1. Sr6IrRhC6P4N2 (space group #6): hybrid DFT (HSE06) (remark: doubtful: it includes the strain energy of another functional's geometry) ΔE_mix vs. Pm Sr3IrC3P2N and Pm Sr3RhC3P2N -8.011 meV per atom